Computed values

Compound, Symmetry, Functional, States at the Fermi level [per eV per atom]
Sc2NiCuGa4, Amm2, r2SCAN meta-GGA, 0.25
cubic Fe2NbSn, "Fm-3m, cubic", r2SCAN meta-GGA, 0.40
Ni3PdN, Cmmm, r2SCAN meta-GGA, 0.95
rhombohedral ScAl3, "R-3m, rhombohedral", r2SCAN meta-GGA, 0.29
tetragonal LaGa2Al2, "I4/mmm, tetragonal", r2SCAN meta-GGA, 0.45
Y2Pd5Cu2Zn, P4/mbm, r2SCAN meta-GGA, 0.36
CaCu2GaF8, C2/m, r²SCAN+U, 0.50
tetragonal La2Ag4Zn3Al, "P-4m2, tetragonal", r2SCAN meta-GGA, 0.71
Mn6Ni16Si7 G-phase, -, r2SCAN meta-GGA, 0.56
orthorhombic La2Pd9Al, "Cmmm, orthorhombic", r2SCAN meta-GGA, 0.41
tetragonal Ni2Pt6Ga, "P4_2/mnm, tetragonal", r2SCAN meta-GGA, 0.68
MgZr2In, I4/mmm, r2SCAN meta-GGA, 0.72
Ti5Rh4Pd, Pmmm, r2SCAN meta-GGA, 0.95
tetragonal EuAu2Cl8, "I422, tetragonal", r²SCAN+rVV10, 0.55
orthorhombic Ti3Rh4Sn, "Pmma, orthorhombic", r2SCAN meta-GGA, 0.67
Ti3GaO, Cmcm, r2SCAN meta-GGA, 0.65